Relaxed structures from a DFT study of the etch step (*N)SiF3 + CHF3(g) → *N(CHF2) + SiF4(g) (CHF3 breaking the last Si-N back bond; once the site has reacted with 2 HF) on amorphous Si3N4 with 4.3 F and 4.3 NH per nm²

They can include metastable forms, forms that only their symmetry keeps from distorting, and reference structures, such as a clean host or a free molecule. Many lattices were held, and may come from another functional. Learned potentials proposed many of the starting structures, and made any amorphous part.

A slab (1 C, 10 F, 21 H, 41 N and 31 Si atoms), relaxed in r2SCAN+rVV10 with the first 39 atoms held:
104
Lattice="10.7284 0 0 0.5929 10.8538 0 0 0 25" pbc="T T F"
H 2.188 4.547 6
H 5.754 2.33 6.18
H 10.494 4.261 6.169
H 3.997 7.335 6.398
H 6.981 8.052 6.418
H 3.483 2.948 6.589
H 6.258 10.457 6.727
H 5.228 4.859 6.786
Si 1.007 4.577 6.898
H 1.956 8.568 7.009
H 10.335 1.802 7.179
N 3.734 6.919 7.282
Si 5.192 1.868 7.478
N 3.711 2.662 7.536
N 8.811 6.255 7.483
H 2.967 10.382 7.474
N 5.474 0.144 7.553
H 8.732 0.884 7.606
H 11.187 8.916 7.608
N 0.959 6.191 7.706
Si 7.428 7.49 7.714
N 8.138 0.096 7.828
Si 4.791 5.75 7.882
Si 2.231 7.385 7.867
N 10.335 8.554 8.019
N 1.193 3.546 8.275
Si 10.277 6.88 8.401
N 3.258 10.443 8.433
Si 10.619 2.415 8.501
N 6.178 6.616 8.522
Si 6.697 0.455 8.707
N 6.376 2.136 8.839
Si 2.889 3.427 8.774
Si 9.291 9.658 8.783
Si 8.696 4.95 8.914
N 7.897 8.588 8.904
N 9.094 3.269 8.985
N 3.942 4.813 9.137
N 2.371 7.853 9.543
N 0.531 1.143 9.593
Si 3.491 9.259 9.639
Si 2.249 0.787 9.655
Si 7.465 3.049 9.805
N 9.792 5.972 9.787
N 7.272 4.747 9.861
N 3.046 2.276 10.025
N 4.994 8.63 9.998
Si 6.659 8.916 10.05
Si 6.444 6.198 10.2
N 9.67 10.431 10.318
N 7.12 10.538 10.349
Si 3.945 5.077 10.826
Si 10.495 0.282 10.926
N 3.419 10.549 10.863
N 7.118 7.555 11.047
Si 1.972 7.059 11.092
N 5.04 6.27 11.231
N 2.306 5.337 11.273
N 7.686 2.533 11.425
Si 10.031 5.797 11.447
Si 8.443 10.326 11.534
Si 3.672 2.451 11.628
N 4.713 3.772 11.579
Si 4.711 7.911 11.593
N 11.112 7.108 11.717
N 10.483 4.141 11.789
N 0.995 9.795 11.779
N 3.06 7.958 12.12
N 4.747 1.253 12.219
N 10.133 1.393 12.18
Si 9.301 2.862 12.198
Si 4.488 10.628 12.249
Si 1.405 4.248 12.321
N 8.978 8.873 12.434
Si 6.442 1.759 12.49
H 5.064 4.067 12.486
N 8.736 6.038 12.545
Si 7.941 7.52 12.51
Si 10.669 8.599 12.493
N 5.44 9.2 12.496
N 2.287 2.797 12.604
N 7.332 0.381 12.877
Si 2.207 9.282 12.904
H 10.58 1.162 13.062
H 8.715 5.441 13.362
H 5.611 9.07 13.488
N 3.296 10.452 13.544
H 2.465 2.729 13.603
F 6.277 2.755 13.726
F 8.925 3.192 13.717
H 7.487 0.001 13.799
F 1.345 4.93 13.776
F 7.052 7.53 13.852
N 0.935 8.7 13.93
H 1.047 7.925 14.574
Si 2.408 0.353 15.004
F 0.986 1.047 15.044
F 3.455 1.51 15.243
F 6.06 9.979 15.44
F 8.193 9.681 15.726
C 6.985 9.386 16.233
F 3.06 10.242 16.245
H 6.827 8.307 16.254
F 6.891 9.923 17.446

A slab (1 C, 10 F, 21 H, 41 N and 31 Si atoms), relaxed in r2SCAN+rVV10 with the first 39 atoms held:
104
Lattice="10.7284 0 0 0.5929 10.8538 0 0 0 25" pbc="T T F"
H 2.188 4.547 6
H 5.754 2.33 6.18
H 10.494 4.261 6.169
H 3.997 7.335 6.398
H 6.981 8.052 6.418
H 3.483 2.948 6.589
H 6.258 10.457 6.727
H 5.228 4.859 6.786
Si 1.007 4.577 6.898
H 1.956 8.568 7.009
H 10.335 1.802 7.179
N 3.734 6.919 7.282
Si 5.192 1.868 7.478
N 3.711 2.662 7.536
N 8.811 6.255 7.483
H 2.967 10.382 7.474
N 5.474 0.144 7.553
H 8.732 0.884 7.606
H 11.187 8.916 7.608
N 0.959 6.191 7.706
Si 7.428 7.49 7.714
N 8.138 0.096 7.828
Si 4.791 5.75 7.882
Si 2.231 7.385 7.867
N 10.335 8.554 8.019
N 1.193 3.546 8.275
Si 10.277 6.88 8.401
N 3.258 10.443 8.433
Si 10.619 2.415 8.501
N 6.178 6.616 8.522
Si 6.697 0.455 8.707
N 6.376 2.136 8.839
Si 2.889 3.427 8.774
Si 9.291 9.658 8.783
Si 8.696 4.95 8.914
N 7.897 8.588 8.904
N 9.094 3.269 8.985
N 3.942 4.813 9.137
N 2.371 7.853 9.543
N 0.533 1.144 9.59
Si 3.49 9.258 9.638
Si 2.25 0.788 9.653
Si 7.464 3.051 9.801
N 9.794 5.97 9.789
N 7.271 4.747 9.859
N 3.058 2.27 10.015
N 4.993 8.633 10.003
Si 6.658 8.913 10.05
Si 6.444 6.2 10.202
N 9.662 10.44 10.317
N 7.116 10.536 10.348
Si 3.942 5.081 10.826
Si 10.484 0.291 10.919
N 3.411 10.545 10.866
N 7.121 7.555 11.045
Si 1.969 7.061 11.094
N 5.036 6.274 11.23
N 2.301 5.337 11.271
N 7.683 2.533 11.42
Si 10.023 5.805 11.454
Si 8.435 10.327 11.536
Si 3.661 2.451 11.628
N 4.694 3.778 11.593
Si 4.707 7.913 11.599
N 11.109 7.114 11.72
N 10.476 4.153 11.818
N 0.987 9.806 11.771
N 3.053 7.966 12.121
N 4.753 1.259 12.199
N 10.117 1.401 12.179
Si 9.287 2.872 12.198
Si 4.508 10.633 12.226
Si 1.408 4.248 12.321
N 8.975 8.88 12.436
Si 6.436 1.768 12.486
H 5.026 4.073 12.508
N 8.725 6.041 12.546
Si 7.932 7.525 12.518
Si 10.665 8.607 12.489
N 5.444 9.201 12.5
N 2.26 2.783 12.576
N 7.32 0.385 12.876
Si 2.198 9.305 12.895
H 10.709 1.251 12.99
H 8.758 5.493 13.397
H 2.284 2.488 13.549
H 5.608 9.076 13.495
N 3.283 10.498 13.504
F 6.265 2.756 13.726
F 8.88 3.187 13.714
H 7.483 0.016 13.8
F 1.378 4.959 13.772
F 7.045 7.542 13.849
N 0.937 8.707 13.927
H 1.058 7.907 14.537
C 3.499 10.744 14.851
F 2.961 1.251 15.102
F 0.432 2.879 15.277
F 4.746 10.288 15.265
F 9.907 5.154 15.443
H 2.747 10.315 15.519
Si 10.81 4.111 16.18
F 1.393 4.806 16.661
F 10.028 3.586 17.427

A slab (1 C, 10 F, 21 H, 41 N and 31 Si atoms), relaxed in r2SCAN+rVV10 with the first 39 atoms held:
104
Lattice="10.7284 0 0 0.5929 10.8538 0 0 0 25" pbc="T T F"
H 2.188 4.547 6
H 5.754 2.33 6.18
H 10.494 4.261 6.169
H 3.997 7.335 6.398
H 6.981 8.052 6.418
H 3.483 2.948 6.589
H 6.258 10.457 6.727
H 5.228 4.859 6.786
Si 1.007 4.577 6.898
H 1.956 8.568 7.009
H 10.335 1.802 7.179
N 3.734 6.919 7.282
Si 5.192 1.868 7.478
N 3.711 2.662 7.536
N 8.811 6.255 7.483
H 2.967 10.382 7.474
N 5.474 0.144 7.553
H 8.732 0.884 7.606
H 11.187 8.916 7.608
N 0.959 6.191 7.706
Si 7.428 7.49 7.714
N 8.138 0.096 7.828
Si 4.791 5.75 7.882
Si 2.231 7.385 7.867
N 10.335 8.554 8.019
N 1.193 3.546 8.275
Si 10.277 6.88 8.401
N 3.258 10.443 8.433
Si 10.619 2.415 8.501
N 6.178 6.616 8.522
Si 6.697 0.455 8.707
N 6.376 2.136 8.839
Si 2.889 3.427 8.774
Si 9.291 9.658 8.783
Si 8.696 4.95 8.914
N 7.897 8.588 8.904
N 9.094 3.269 8.985
N 3.942 4.813 9.137
N 2.371 7.853 9.543
N 0.535 1.153 9.6
Si 3.489 9.259 9.638
Si 2.254 0.792 9.653
Si 7.464 3.05 9.805
N 9.792 5.974 9.787
N 7.272 4.746 9.86
N 3.067 2.271 10.017
N 4.992 8.635 10.005
Si 6.658 8.91 10.05
Si 6.442 6.197 10.2
N 9.675 10.436 10.316
N 7.119 10.534 10.346
Si 3.944 5.074 10.828
Si 10.504 0.287 10.926
N 3.415 10.549 10.862
N 7.119 7.55 11.044
Si 1.972 7.063 11.098
N 5.033 6.274 11.22
N 2.306 5.338 11.285
N 7.684 2.535 11.426
Si 10.025 5.799 11.448
Si 8.442 10.332 11.525
Si 3.67 2.449 11.633
N 4.709 3.771 11.588
Si 4.707 7.909 11.6
N 11.11 7.109 11.721
N 10.476 4.141 11.783
N 0.995 9.794 11.776
N 3.053 7.965 12.134
N 4.748 1.25 12.229
N 10.167 1.406 12.18
Si 9.306 2.865 12.195
Si 4.496 10.621 12.23
Si 1.4 4.239 12.317
N 8.97 8.878 12.426
Si 6.445 1.771 12.493
H 5.027 4.076 12.505
N 8.735 6.042 12.548
Si 7.932 7.521 12.514
Si 10.662 8.601 12.487
N 5.451 9.198 12.498
N 2.276 2.796 12.578
N 7.368 0.407 12.88
Si 2.2 9.307 12.923
H 10.266 0.997 13.102
H 8.713 5.453 13.372
H 2.246 2.481 13.543
H 5.605 9.05 13.493
N 3.306 10.468 13.539
F 6.27 2.759 13.732
F 8.931 3.169 13.72
F 1.308 4.92 13.778
F 7.051 7.542 13.849
H 7.934 10.77 13.763
N 0.912 8.734 13.93
F 4.64 5.704 14.255
H 2.782 6.322 14.678
H 0.977 8.036 14.658
Si 3 0.055 15.125
C 3.802 6.382 15.06
F 4.226 7.665 15.103
F 2.668 1.583 15.37
F 5.126 10.741 15.466
F 2.754 10.088 16.166
F 3.898 5.875 16.288

A slab (1 C, 10 F, 21 H, 41 N and 31 Si atoms), relaxed in r2SCAN+rVV10 with the first 39 atoms held:
104
Lattice="10.7284 0 0 0.5929 10.8538 0 0 0 25" pbc="T T F"
H 2.188 4.547 6
H 5.754 2.33 6.18
H 10.494 4.261 6.169
H 3.997 7.335 6.398
H 6.981 8.052 6.418
H 3.483 2.948 6.589
H 6.258 10.457 6.727
H 5.228 4.859 6.786
Si 1.007 4.577 6.898
H 1.956 8.568 7.009
H 10.335 1.802 7.179
N 3.734 6.919 7.282
Si 5.192 1.868 7.478
N 3.711 2.662 7.536
N 8.811 6.255 7.483
H 2.967 10.382 7.474
N 5.474 0.144 7.553
H 8.732 0.884 7.606
H 11.187 8.916 7.608
N 0.959 6.191 7.706
Si 7.428 7.49 7.714
N 8.138 0.096 7.828
Si 4.791 5.75 7.882
Si 2.231 7.385 7.867
N 10.335 8.554 8.019
N 1.193 3.546 8.275
Si 10.277 6.88 8.401
N 3.258 10.443 8.433
Si 10.619 2.415 8.501
N 6.178 6.616 8.522
Si 6.697 0.455 8.707
N 6.376 2.136 8.839
Si 2.889 3.427 8.774
Si 9.291 9.658 8.783
Si 8.696 4.95 8.914
N 7.897 8.588 8.904
N 9.094 3.269 8.985
N 3.942 4.813 9.137
N 2.371 7.853 9.543
N 0.53 1.142 9.592
Si 3.491 9.26 9.641
Si 2.248 0.787 9.654
Si 7.465 3.05 9.805
N 9.793 5.972 9.786
N 7.272 4.747 9.861
N 3.044 2.277 10.027
N 4.994 8.633 10.002
Si 6.659 8.916 10.049
Si 6.444 6.199 10.201
N 9.67 10.43 10.318
N 7.12 10.537 10.349
Si 3.945 5.078 10.826
Si 10.495 0.282 10.926
N 3.417 10.551 10.864
N 7.117 7.557 11.046
Si 1.972 7.059 11.09
N 5.04 6.271 11.23
N 2.305 5.337 11.271
N 7.685 2.53 11.425
Si 10.03 5.797 11.447
Si 8.442 10.326 11.534
Si 3.672 2.453 11.628
N 4.714 3.772 11.58
Si 4.714 7.912 11.597
N 11.111 7.109 11.716
N 10.484 4.141 11.789
N 0.992 9.796 11.784
N 3.06 7.959 12.114
N 4.744 1.254 12.224
N 10.134 1.394 12.176
Si 9.302 2.863 12.197
Si 1.404 4.25 12.321
Si 4.484 10.63 12.251
N 8.975 8.874 12.438
Si 6.441 1.763 12.491
H 5.063 4.071 12.487
N 8.736 6.038 12.543
Si 7.936 7.518 12.513
Si 10.666 8.597 12.493
N 5.435 9.205 12.505
N 2.289 2.801 12.608
N 7.336 0.387 12.879
Si 2.206 9.275 12.903
H 10.573 1.16 13.061
H 8.715 5.447 13.365
H 5.593 9.057 13.498
N 3.285 10.456 13.544
H 2.486 2.755 13.606
F 6.275 2.756 13.73
F 8.925 3.19 13.716
F 1.345 4.932 13.776
F 7.04 7.522 13.84
H 8.028 10.821 13.791
N 0.937 8.691 13.931
H 1.058 7.901 14.554
Si 2.345 0.373 14.979
F 0.93 1.08 14.98
F 4.137 7.607 15.111
F 3.398 1.514 15.265
F 5.561 9.108 15.779
C 4.866 8.016 16.165
F 2.933 10.271 16.234
F 5.733 7.054 16.475
H 4.22 8.261 17.008

A slab (1 C, 10 F, 21 H, 41 N and 31 Si atoms), relaxed in r2SCAN+rVV10 with the first 39 atoms held:
104
Lattice="10.7284 0 0 0.5929 10.8538 0 0 0 25" pbc="T T F"
H 2.188 4.547 6
H 5.754 2.33 6.18
H 10.494 4.261 6.169
H 3.997 7.335 6.398
H 6.981 8.052 6.418
H 3.483 2.948 6.589
H 6.258 10.457 6.727
H 5.228 4.859 6.786
Si 1.007 4.577 6.898
H 1.956 8.568 7.009
H 10.335 1.802 7.179
N 3.734 6.919 7.282
Si 5.192 1.868 7.478
N 3.711 2.662 7.536
N 8.811 6.255 7.483
H 2.967 10.382 7.474
N 5.474 0.144 7.553
H 8.732 0.884 7.606
H 11.187 8.916 7.608
N 0.959 6.191 7.706
Si 7.428 7.49 7.714
N 8.138 0.096 7.828
Si 4.791 5.75 7.882
Si 2.231 7.385 7.867
N 10.335 8.554 8.019
N 1.193 3.546 8.275
Si 10.277 6.88 8.401
N 3.258 10.443 8.433
Si 10.619 2.415 8.501
N 6.178 6.616 8.522
Si 6.697 0.455 8.707
N 6.376 2.136 8.839
Si 2.889 3.427 8.774
Si 9.291 9.658 8.783
Si 8.696 4.95 8.914
N 7.897 8.588 8.904
N 9.094 3.269 8.985
N 3.942 4.813 9.137
N 2.371 7.853 9.543
N 0.53 1.141 9.592
Si 3.491 9.259 9.64
Si 2.247 0.786 9.654
Si 7.465 3.05 9.804
N 9.793 5.971 9.786
N 7.272 4.747 9.86
N 3.044 2.276 10.025
N 4.994 8.631 10.001
Si 6.658 8.915 10.05
Si 6.445 6.2 10.201
N 9.669 10.427 10.319
N 7.12 10.538 10.35
Si 3.946 5.078 10.827
Si 10.492 0.281 10.926
N 3.418 10.55 10.864
N 7.118 7.557 11.047
Si 1.973 7.058 11.09
N 5.04 6.271 11.231
N 2.306 5.337 11.271
N 7.684 2.534 11.424
Si 10.031 5.797 11.446
Si 8.441 10.319 11.536
Si 3.671 2.452 11.626
N 4.713 3.772 11.581
Si 4.714 7.911 11.598
N 11.113 7.108 11.715
N 10.484 4.14 11.787
N 0.994 9.796 11.783
N 3.06 7.959 12.116
N 4.743 1.254 12.219
N 10.122 1.391 12.178
Si 9.299 2.865 12.195
Si 1.405 4.25 12.32
Si 4.485 10.629 12.251
N 8.978 8.871 12.438
Si 6.439 1.76 12.487
H 5.064 4.069 12.488
N 8.736 6.035 12.541
Si 7.937 7.516 12.515
Si 10.669 8.596 12.493
N 5.435 9.204 12.503
N 2.287 2.798 12.606
N 7.317 0.372 12.876
Si 2.208 9.275 12.903
H 10.612 1.188 13.044
H 8.715 5.44 13.36
H 5.61 9.061 13.493
N 3.287 10.456 13.545
H 2.487 2.758 13.604
F 6.279 2.748 13.729
F 8.923 3.194 13.714
H 7.529 0.036 13.803
F 1.347 4.928 13.776
F 7.042 7.521 13.842
N 0.939 8.69 13.931
H 1.06 7.898 14.552
Si 2.346 0.384 14.974
F 0.929 1.089 14.969
F 4.195 7.637 15.195
F 3.398 1.527 15.254
F 5.592 9.2 15.774
C 4.912 8.124 16.224
F 2.931 10.294 16.239
F 5.794 7.198 16.6
H 4.257 8.411 17.046

A slab (1 C, 10 F, 21 H, 41 N and 31 Si atoms), relaxed in r2SCAN+rVV10 with the first 39 atoms held:
104
Lattice="10.7284 0 0 0.5929 10.8538 0 0 0 25" pbc="T T F"
H 2.188 4.547 6
H 5.754 2.33 6.18
H 10.494 4.261 6.169
H 3.997 7.335 6.398
H 6.981 8.052 6.418
H 3.483 2.948 6.589
H 6.258 10.457 6.727
H 5.228 4.859 6.786
Si 1.007 4.577 6.898
H 1.956 8.568 7.009
H 10.335 1.802 7.179
N 3.734 6.919 7.282
Si 5.192 1.868 7.478
N 3.711 2.662 7.536
N 8.811 6.255 7.483
H 2.967 10.382 7.474
N 5.474 0.144 7.553
H 8.732 0.884 7.606
H 11.187 8.916 7.608
N 0.959 6.191 7.706
Si 7.428 7.49 7.714
N 8.138 0.096 7.828
Si 4.791 5.75 7.882
Si 2.231 7.385 7.867
N 10.335 8.554 8.019
N 1.193 3.546 8.275
Si 10.277 6.88 8.401
N 3.258 10.443 8.433
Si 10.619 2.415 8.501
N 6.178 6.616 8.522
Si 6.697 0.455 8.707
N 6.376 2.136 8.839
Si 2.889 3.427 8.774
Si 9.291 9.658 8.783
Si 8.696 4.95 8.914
N 7.897 8.588 8.904
N 9.094 3.269 8.985
N 3.942 4.813 9.137
N 2.371 7.853 9.543
N 0.534 1.143 9.589
Si 3.491 9.258 9.637
Si 2.252 0.789 9.651
Si 7.465 3.049 9.803
N 9.793 5.974 9.788
N 7.272 4.745 9.861
N 3.055 2.274 10.021
N 4.993 8.633 10.001
Si 6.659 8.913 10.051
Si 6.444 6.198 10.2
N 9.667 10.436 10.317
N 7.117 10.537 10.347
Si 3.944 5.077 10.827
Si 10.494 0.283 10.918
N 3.419 10.549 10.86
N 7.12 7.552 11.045
Si 1.972 7.066 11.098
N 5.035 6.273 11.22
N 2.306 5.341 11.285
N 7.685 2.529 11.424
Si 10.027 5.803 11.45
Si 8.438 10.33 11.534
Si 3.662 2.451 11.633
N 4.7 3.774 11.595
Si 4.711 7.91 11.597
N 11.111 7.114 11.722
N 10.477 4.145 11.791
N 1.003 9.8 11.77
N 3.057 7.966 12.133
N 4.741 1.256 12.226
N 10.123 1.392 12.176
Si 9.295 2.865 12.196
Si 4.499 10.622 12.227
Si 1.399 4.244 12.317
N 8.976 8.879 12.428
Si 6.437 1.767 12.492
H 5.023 4.079 12.511
N 8.736 6.043 12.548
Si 7.936 7.523 12.515
Si 10.667 8.609 12.487
N 5.454 9.201 12.49
N 2.261 2.785 12.584
N 7.327 0.387 12.878
Si 2.205 9.31 12.918
H 10.667 1.206 13.011
H 8.712 5.452 13.37
H 5.631 9.06 13.482
N 3.309 10.471 13.536
H 2.32 2.563 13.575
F 6.272 2.758 13.73
F 8.926 3.192 13.717
F 1.328 4.919 13.782
F 7.053 7.547 13.848
H 8.018 10.827 13.793
N 0.919 8.738 13.927
F 4.656 5.671 14.28
H 2.819 6.422 14.553
H 0.982 8.042 14.658
C 3.805 6.41 15.016
Si 3.016 0.048 15.123
F 4.313 7.66 15.094
F 2.67 1.571 15.383
F 5.148 10.75 15.444
F 3.766 5.902 16.246
F 2.792 10.063 16.166

A slab (1 C, 6 F, 21 H, 41 N and 30 Si atoms), relaxed in r2SCAN+rVV10 with the first 39 atoms held:
99
Lattice="10.7284 0 0 0.5929 10.8538 0 0 0 25" pbc="T T F"
H 2.188 4.547 6
H 5.754 2.33 6.18
H 10.494 4.261 6.169
H 3.997 7.335 6.398
H 6.981 8.052 6.418
H 3.483 2.948 6.589
H 6.258 10.457 6.727
H 5.228 4.859 6.786
Si 1.007 4.577 6.898
H 1.956 8.568 7.009
H 10.335 1.802 7.179
N 3.734 6.919 7.282
Si 5.192 1.868 7.478
N 3.711 2.662 7.536
N 8.811 6.255 7.483
H 2.967 10.382 7.474
N 5.474 0.144 7.553
H 8.732 0.884 7.606
H 11.187 8.916 7.608
N 0.959 6.191 7.706
Si 7.428 7.49 7.714
N 8.138 0.096 7.828
Si 4.791 5.75 7.882
Si 2.231 7.385 7.867
N 10.335 8.554 8.019
N 1.193 3.546 8.275
Si 10.277 6.88 8.401
N 3.258 10.443 8.433
Si 10.619 2.415 8.501
N 6.178 6.616 8.522
Si 6.697 0.455 8.707
N 6.376 2.136 8.839
Si 2.889 3.427 8.774
Si 9.291 9.658 8.783
Si 8.696 4.95 8.914
N 7.897 8.588 8.904
N 9.094 3.269 8.985
N 3.942 4.813 9.137
N 2.371 7.853 9.543
N 0.533 1.143 9.589
Si 3.49 9.258 9.639
Si 2.251 0.788 9.653
Si 7.466 3.049 9.802
N 9.792 5.972 9.787
N 7.271 4.746 9.861
N 3.059 2.27 10.016
N 4.993 8.633 10.003
Si 6.659 8.913 10.049
Si 6.443 6.198 10.201
N 9.662 10.438 10.317
N 7.116 10.536 10.348
Si 3.942 5.079 10.827
Si 10.488 0.287 10.916
N 3.412 10.546 10.867
N 7.119 7.553 11.045
Si 1.971 7.058 11.094
N 5.037 6.273 11.23
N 2.303 5.335 11.278
N 7.69 2.531 11.423
Si 10.028 5.799 11.45
Si 8.437 10.328 11.535
Si 3.663 2.451 11.629
N 4.699 3.775 11.589
Si 4.709 7.913 11.599
N 11.11 7.112 11.717
N 10.48 4.146 11.795
N 0.987 9.8 11.769
N 3.055 7.965 12.121
N 4.754 1.26 12.206
N 10.125 1.394 12.176
Si 9.3 2.868 12.197
Si 4.508 10.634 12.229
Si 1.404 4.246 12.33
N 8.973 8.877 12.434
Si 6.442 1.77 12.487
H 5.034 4.07 12.502
N 8.734 6.042 12.547
Si 7.933 7.521 12.515
Si 10.665 8.603 12.486
N 5.445 9.201 12.502
N 2.264 2.784 12.578
N 7.33 0.389 12.878
Si 2.197 9.301 12.893
H 10.663 1.198 13.013
H 8.72 5.455 13.371
H 5.607 9.073 13.497
N 3.28 10.493 13.504
H 2.296 2.492 13.552
F 6.276 2.765 13.723
F 8.928 3.191 13.719
F 1.336 4.929 13.783
F 7.043 7.532 13.846
H 8.019 10.83 13.793
N 0.935 8.705 13.926
H 1.057 7.903 14.534
C 3.481 10.742 14.852
F 2.842 1.249 15.12
F 4.76 10.375 15.254
H 2.765 10.257 15.52

A slab (1 C, 6 F, 21 H, 41 N and 30 Si atoms), relaxed in r2SCAN+rVV10 with the first 39 atoms held:
99
Lattice="10.7284 0 0 0.5929 10.8538 0 0 0 25" pbc="T T F"
H 2.188 4.547 6
H 5.754 2.33 6.18
H 10.494 4.261 6.169
H 3.997 7.335 6.398
H 6.981 8.052 6.418
H 3.483 2.948 6.589
H 6.258 10.457 6.727
H 5.228 4.859 6.786
Si 1.007 4.577 6.898
H 1.956 8.568 7.009
H 10.335 1.802 7.179
N 3.734 6.919 7.282
Si 5.192 1.868 7.478
N 3.711 2.662 7.536
N 8.811 6.255 7.483
H 2.967 10.382 7.474
N 5.474 0.144 7.553
H 8.732 0.884 7.606
H 11.187 8.916 7.608
N 0.959 6.191 7.706
Si 7.428 7.49 7.714
N 8.138 0.096 7.828
Si 4.791 5.75 7.882
Si 2.231 7.385 7.867
N 10.335 8.554 8.019
N 1.193 3.546 8.275
Si 10.277 6.88 8.401
N 3.258 10.443 8.433
Si 10.619 2.415 8.501
N 6.178 6.616 8.522
Si 6.697 0.455 8.707
N 6.376 2.136 8.839
Si 2.889 3.427 8.774
Si 9.291 9.658 8.783
Si 8.696 4.95 8.914
N 7.897 8.588 8.904
N 9.094 3.269 8.985
N 3.942 4.813 9.137
N 2.371 7.853 9.543
Si 2.262 0.791 9.647
N 0.54 1.161 9.606
Si 3.486 9.259 9.639
Si 7.466 3.05 9.802
N 9.79 5.971 9.786
N 7.268 4.746 9.859
N 3.092 2.256 10
N 4.99 8.636 10.008
Si 6.655 8.908 10.045
Si 6.438 6.198 10.202
N 7.112 10.532 10.345
N 9.668 10.45 10.316
Si 3.926 5.09 10.828
Si 10.5 0.295 10.927
N 3.416 10.549 10.858
N 7.116 7.552 11.043
Si 1.964 7.077 11.104
N 5.029 6.278 11.228
N 2.296 5.357 11.283
N 7.684 2.546 11.428
Si 10.021 5.805 11.449
Si 8.434 10.331 11.52
Si 3.644 2.45 11.638
N 4.646 3.792 11.633
Si 4.698 7.917 11.603
N 11.097 7.121 11.71
N 10.474 4.153 11.802
N 0.975 9.801 11.778
N 3.046 7.987 12.133
N 4.754 1.261 12.212
N 10.201 1.427 12.193
Si 9.31 2.879 12.201
Si 4.502 10.635 12.225
Si 1.402 4.277 12.346
N 8.958 8.884 12.43
Si 6.445 1.782 12.487
H 4.97 4.089 12.549
N 8.728 6.046 12.547
Si 7.924 7.524 12.515
Si 10.652 8.603 12.491
N 5.441 9.203 12.511
N 2.253 2.813 12.585
N 7.379 0.422 12.874
H 1.653 2.06 12.915
Si 2.18 9.318 12.926
H 10.132 0.957 13.092
H 8.73 5.472 13.381
H 5.561 9.052 13.51
N 3.278 10.534 13.484
F 6.264 2.759 13.736
F 8.915 3.162 13.724
F 1.305 5.017 13.766
F 7.036 7.535 13.847
H 7.951 10.779 13.753
N 0.906 8.717 13.93
H 1.018 7.968 14.601
C 2.683 0.249 14.756
H 3.434 1.036 14.873
F 1.452 0.8 15.043
F 3.482 10.166 15.745

A slab (1 C, 6 F, 21 H, 41 N and 30 Si atoms), relaxed in r2SCAN+rVV10 with the first 39 atoms held:
99
Lattice="10.7284 0 0 0.5929 10.8538 0 0 0 25" pbc="T T F"
H 2.188 4.547 6
H 5.754 2.33 6.18
H 10.494 4.26 6.169
H 3.997 7.335 6.398
H 6.981 8.052 6.418
H 3.483 2.948 6.589
H 6.258 10.457 6.727
H 5.228 4.858 6.786
Si 1.007 4.578 6.898
H 1.956 8.568 7.009
H 10.335 1.802 7.178
N 3.734 6.919 7.282
Si 5.192 1.868 7.478
N 3.711 2.662 7.536
N 8.811 6.255 7.483
H 2.967 10.382 7.474
N 5.474 0.144 7.553
H 8.732 0.884 7.606
H 11.187 8.916 7.608
N 0.959 6.191 7.706
Si 7.428 7.49 7.714
N 8.138 0.096 7.828
Si 4.791 5.75 7.882
Si 2.231 7.385 7.867
N 10.335 8.554 8.019
N 1.193 3.546 8.276
Si 10.277 6.88 8.401
N 3.258 10.443 8.433
Si 10.619 2.415 8.501
N 6.178 6.616 8.522
Si 6.696 0.455 8.708
N 6.376 2.136 8.84
Si 2.89 3.427 8.774
Si 9.291 9.658 8.783
Si 8.696 4.95 8.914
N 7.897 8.588 8.904
N 9.094 3.269 8.985
N 3.942 4.813 9.137
N 2.371 7.853 9.543
N 0.533 1.14 9.586
Si 3.491 9.257 9.638
Si 2.25 0.787 9.652
Si 7.466 3.05 9.802
N 9.793 5.971 9.787
N 7.27 4.746 9.859
N 3.055 2.271 10.017
N 4.993 8.631 10.002
Si 6.658 8.912 10.05
Si 6.444 6.199 10.201
N 9.658 10.438 10.317
N 7.114 10.535 10.35
Si 3.943 5.08 10.827
Si 10.483 0.287 10.913
N 3.415 10.546 10.866
N 7.121 7.553 11.045
Si 1.972 7.059 11.094
N 5.038 6.272 11.23
N 2.305 5.336 11.278
N 7.69 2.533 11.422
Si 10.03 5.8 11.45
Si 8.434 10.321 11.537
Si 3.662 2.451 11.628
N 4.698 3.775 11.591
Si 4.709 7.912 11.599
N 11.112 7.111 11.717
N 10.484 4.147 11.797
N 0.989 9.801 11.762
N 3.056 7.965 12.12
N 4.755 1.261 12.203
N 10.12 1.395 12.176
Si 9.297 2.871 12.194
Si 4.511 10.633 12.227
Si 1.406 4.249 12.33
N 8.978 8.874 12.433
Si 6.441 1.766 12.485
H 5.034 4.071 12.504
N 8.736 6.04 12.545
Si 7.936 7.52 12.515
Si 10.668 8.604 12.484
N 5.446 9.201 12.498
N 2.261 2.78 12.582
N 7.311 0.374 12.875
H 10.797 1.298 12.927
Si 2.199 9.304 12.889
H 8.722 5.452 13.37
H 5.624 9.077 13.491
N 3.281 10.496 13.501
H 2.328 2.523 13.564
F 6.281 2.755 13.726
F 8.921 3.202 13.714
H 7.534 0.048 13.802
F 1.345 4.928 13.785
F 7.045 7.532 13.845
N 0.939 8.706 13.922
H 1.063 7.903 14.529
C 3.486 10.737 14.851
F 2.886 1.244 15.118
F 4.75 10.331 15.259
H 2.751 10.272 15.513
